Calculated properties

Compound  Symmetry  Functional  Result
manganese titanium selenide Mn2TiSe3  Pm  HSE06  calculated minimum direct band gap 0.33 eV
C13H11CuN3O2S  P-1  HSE06  calculated minimum direct band gap 3.43 eV
ordered Rb1.5K0.5TcO4  P-3m1  HSE06  calculated minimum direct band gap 1.54 eV
rubidium tin oxide Rb2SnO2  P212121  r2SCAN  calculated minimum direct band gap 2.54 eV; calculated E_g (with SOC) 2.54 eV
Cd2GeCl6  P-31m  HSE06  calculated minimum direct band gap 4.40 eV; calculated E_g (with SOC) 4.00 eV
cadmium vanadium iodide CdVI4  C2/m  r2SCAN+U+rVV10  calculated minimum direct band gap 2.38 eV; calculated E_g (with SOC) 2.09 eV
potassium strontium titanium bromide KSrTiBr6  Cc  HSE06  calculated minimum direct band gap 2.64 eV
barium calcium manganese oxide Ba2CaMnO6  C2/c  HSE06  calculated minimum direct band gap 0.44 eV